DFT results

Compound; Case; Method; Remark; Transition-state energy (relative to the free gas and the empty glass) [eV]
Hf2Si2O5N2 in the amorphous state; reaction Si-O + HF → Si-F + H-O of one molecule with one Si-O bond, at one 1.59 Å bond picked as typical, with the attacked Si bonded to 2 O and 2 N, and the leaving O to 1 Si and 1 Hf at an angle of 171° to the bond; rev-vdW-DF2 on r²SCAN+rVV10 geometries; "barely checked against measurements; a learned potential made the glass; other bonds change too; probably about 0.2 eV too low, to judge by coupled cluster on molecules; the search is unsure in glasses with a metal; the attacked bond doesn't fully break"; 0.63